Computed values

DFT-r2SCAN predicts that Hf2CSe MAX phase has a magnetization M of 0.00 μB/atom. DFT-PBE predicts that tetragonal Ga2Ir2Ba(001) surface [I4/mmm] (another cut) has a surface energy per unit area of 0.88 J/m^2. r2SCAN+rVV10 gives Na2Ti8Os5Rh4 [I4/mmm] a V/N of 15.8 Å3/atom. r2SCAN+rVV10, averaged at 300 K predicts that orthorhombic InKClF3 [Cmcm] has a direction-averaged hole mass of 6.31 m0. VASP (RPBE) gives a slab of platinum on rhodium on iridium (111) subjected to +1.8 percent strain at 110 °C a d-band centroid of -2.20 eV, a lowest energy of exchange with the subsurface layer of 0.41 eV, an adsorbate–substrate stretch frequency of on-top CO of 472 cm⁻¹, a desorption temperature of 311 K and a θ(CO) of 0.26 ML. the study of a defect (r2SCAN, against HSE06's band edges) gives H at an interstitial site in rhombohedral InNaSe2 [R-3m] a formation energy of the defect with the Fermi level at mid-gap, under growth conditions that favour it of 1.29 eV and a formation energy of H_i⁺ at the VBM of 0.37 eV. DFT-r2SCAN gives the (210) surface of HoIrGa [Pnma] a vacuum work function of 3.74 eV. VASP (PBEsol with hybrid band edges) gives CuScO2:Mg ([Mg] = 10^20.3 cm⁻³, growth temperature 650 °C, anion share 0, Cu share 1) (remark: in holes, at the solubility limit) a log10 of the doping limit per cubic centimeter of 18.05.